{"formula": "amorphous oxide of Ga and Zn in the atomic ratio 1:1", "case": "hydroxyl's O at an O vacancy holding two H (charge +2)", "xc": "HSE06 ΔSCF on r2SCAN geometries", "remark": "a learned potential made the glass; without the cell's charged background, about 0.2 eV higher per unit of positive charge; some sites include a lasting rearrangement of the glass", "core-level O 1s binding-energy shift (relative to its element's mean in the defect-free film, mean over 8 sites) [eV]": 1.57, "core-level O 1s binding-energy shift (relative to its element's mean in the defect-free film, lowest of 8 sites) [eV]": 1.24, "core-level O 1s binding-energy shift (relative to its element's mean in the defect-free film, highest of 8 sites) [eV]": 1.98, "core-level O 1s binding-energy shift (relative to its element's mean in the defect-free film, mean over the 3 sites where it's bonded to 2 Ga) [eV]": 1.81, "core-level O 1s binding-energy shift (relative to its element's mean in the defect-free film, mean over the 3 sites where it's bonded to 3 Zn) [eV]": 1.44}
{"formula": "monoclinic hafnium dioxide", "sg": "P21/c, No. 14", "case": "complex formed by Si substituting for Hf and Zr substituting for Hf (Si_Hf–Zr_Hf), charge 0, atom: O with 1 Si at 1.70 Å, 1 Zr at 2.37 Å and 2 Hf at 2.43 to 2.77 Å, 1.7 Å from the defect", "xc": "r2SCAN ΔSCF", "remark": "such values missed their lab check", "core-level O 1s binding-energy shift (relative to the same site in the perfect crystal) [eV]": 0.32, "core-level O 1s binding-energy shift (relative to the mean over O's sites in the perfect crystal) [eV]": 0.56, "initial-state part of the O 1s shift (relative to the same site in the perfect crystal) [eV]": 0.21, "final-state (screening) part of the O 1s shift (relative to the same site in the perfect crystal) [eV]": 0.11}
{"formula": "amorphous multicomponent oxide with In, Ga and Zn cations in a mole ratio of 3:1:1", "case": "O atom (neighbours Zn at 2.01 Å (which has 5 O), Zn at 2.07 Å (4 O), In at 2.11 Å (5 O), Zn at 2.13 Å (5 O)), defect-free, melt-quenched sample 8", "xc": "LAK ΔSCF on r2SCAN geometries", "remark": "not checked against measurements; a learned potential made the glass", "core-level O 1s binding-energy shift (relative to its element's mean in the defect-free film) [eV]": -0.44}
{"formula": "amorphous SiO2 with an amorphous Al2O3 overlayer", "case": "O atom (bonded to 3 Al at 1.83 to 1.87 Å; 2.4 Å from the defect's centre; 4.7 Å into the amorphous Al2O3 from the interface) at an O vacancy (charge +2; 3.7 Å into the amorphous Al2O3 from the interface) in a stack", "xc": "PBEsol ΔSCF on HSE06 geometries", "remark": "atoms' shifts narrowly missed their lab check; one small model of the interface; includes a wider rearrangement of the stack", "core-level O 1s binding-energy shift (relative to the mean line inside the amorphous Al2O3 without the defect) [eV]": 0.58, "initial-state part of the O 1s shift (relative to the mean line inside the amorphous Al2O3 without the defect) [eV]": 0.78, "final-state (screening) part of the O 1s shift (relative to the mean line inside the amorphous Al2O3 without the defect) [eV]": -0.20}